{"formula": "CoSi", "sg": "P213", "case": "slip by [100] on (001), between atomic planes 1.28 Å apart", "xc": "r2SCAN", "remark": "not checked against measurements; this method probably overstates the magnetism", "maximum restoring stress, relaxation along the plane normal only [GPa]": 28.29}
{"formula": "IrAl", "sg": "Pm-3m", "case": "1/2[1-11](110) slip, under 2% compressive biaxial strain in the plane", "xc": "r2SCAN", "remark": "not checked against measurements", "maximum restoring stress, relaxation along the plane normal only [GPa]": 10.21, "GSFE at full slip (normal relaxation only) [mJ/m²]": 1270}